Calculated properties

Calculations on ordered Hf0.25Ti0.75O2 in P-4m2 with DFT (LDA) yield a computed direct gap E_g,dir of 2.296 eV. With DFT (LDA), we obtain for Hf2PbBaO6 in P4/mmm ((001) in-plane biaxial strain of -3%, no out-of-plane cell relaxation) a computed direct gap E_g,dir of 3.651 eV. Calculations on antifluorite Rb2Se ((110)-plane biaxial strain: +1.6%) with PBE0@PBE yield a computed direct gap E_g,dir of 3.521 eV. Calculations on 2H-AlN with DFT (LDA) yield a computed direct gap E_g,dir of 4.369 eV. When AlN (P63mc) is measured, the band gap is 6.3 eV (direct).